Computed values

a-In-Ga-O (cation ratio In:Ga = 1:2), Ga atom (with a share of the trapped electrons; neighbours O at 1.86, 1.88 and 1.90 Å; nearest metal In at 2.50 Å; 2.56 Å from the defect) at interstitial H (charge -1; as a hydroxyl; nearest metals Ga at 2.3 Å, Ga at 2.4 Å, Ga at 2.6 Å, Ga at 3.0 Å and In at 3.3 Å)
functional: r²SCAN
remark: such values missed their lab check; a learned potential made the glass; metals trap two of the electrons, and in HSE06 such forms are almost never as stable as charge +1
quadrupole coupling C_Q of ⁷¹Ga: 13.9 MHz
field-gradient asymmetry η: 0.81

amorphous mixed oxide of indium, gallium and zinc in the atomic proportions 1:1:2, interstitial H (charge 0; as H on metal; nearest metals Zn at 1.8 Å, Zn at 1.8 Å, Ga at 2.5 Å, Zn at 2.9 Å and Zn at 3.0 Å)
functional: HSE
remark: not checked against measurements; a learned potential made the glass; the structure isn't a minimum in HSE06
energy relative to the mean of the two neighbouring charge states (positive if this form is never stable, counting only the hydride at -1): 2.40 eV

reaction Al(dmap)I2* → Al(dmap)I* + I* on Al/Ni-terminated NiAl(110), dmap: 1-dimethylamino-2-propoxide
functional: optB88-vdW//rev-vdW-DF2
remark: the same calculation in rev-vdW-DF2 missed its lab check; a bond is so stretched that an adsorbate may be little more than its pieces; the barrier may be too low, as DFT didn't follow the whole path
activation barrier from the adsorbed reactant: 0.01 eV

gas-phase dissociative ionization e⁻ + Mn(OH)(Me-amd) → Mn(Me-amd) + OH⁺ + 2 e⁻, Me-amd: N,N'-dimethylacetamidinato
functional: r2SCAN-D4//ωB97X-D3(BJ)
remark: not checked against measurements
thermochemical threshold energy at 0 K: 17.30 eV

oxidative addition reaction RhH(PF3)3 + H2 → RhH3(PF3)3 in the gas phase
functional: PW6B95-D3(BJ)//ωB97X-D3(BJ)
remark: the same calculation in ωB97M-V missed its lab check on transition metals' reaction enthalpies
reaction enthalpy at 298 K: -29.5 kJ/mol

AlN, Pt_Al, total spin moment of 2 μB in the +1 charge state and 3 μB in the 0 charge state
functional: DD-r2SCAN
remark: such values missed their lab check
vertical emission energy if radiative (electron capture at charge +1): 3.81 eV
vertical photoionization energy (electron release from charge 0): 5.43 eV
vertical emission energy if radiative (hole capture at charge 0): 1.22 eV
vertical photoionization energy (hole release from charge +1): 2.83 eV

H/Cu(111) at a coverage of 27.3 atoms/nm², recoil ejection of Cu from the surface, Cu kicked along the outward surface normal, bonded to the surface by 9 Cu-Cu and 4 Cu-H bonds, 0.98 Å beneath the topmost atom, 0.66 nm² supercell, T = 0 K
functional: r2SCAN molecular dynamics
remark: this method missed its lab check on differences between elements' cohesive energies; may be off, as the trajectory didn't conserve energy well; it probably has to squeeze past another atom; from the kinematics of one elastic head-on hit from behind, so not a sputtering threshold
minimum He ion energy to give the threshold recoil: 26.3 eV
minimum Ne ion energy to give the threshold recoil: 8.02 eV
minimum Ar ion energy to give the threshold recoil: 6.19 eV
minimum Kr ion energy to give the threshold recoil: 5.98 eV
minimum Xe ion energy to give the threshold recoil: 6.68 eV
minimum electron energy to give the threshold recoil: 148 keV

amorphous Ga-Zn oxide (Ga:Zn = 2:1), O atom (bonded to 3 Ga at 1.87 to 1.91 Å), defect-free, quenched sample 6
functional: r2SCAN with semicore states
remark: such values missed their lab check; a learned potential made the glass
quadrupole coupling C_Q of ¹⁷O: 4.97 MHz